Q: What does r2SCAN meta-GGA give for BaIr<sub>3</sub>Zn<sub>2</sub> (P6/mmm, no. 191)?
A: The density of electronic states at ε<sub>F</sub> is 0.88 per eV per atom.

Q: What does r2SCAN meta-GGA give for TiMoAuAl (Pmmm, no. 47)?
A: The N(E<sub>F</sub>) with SOC is 0.56 per eV per atom.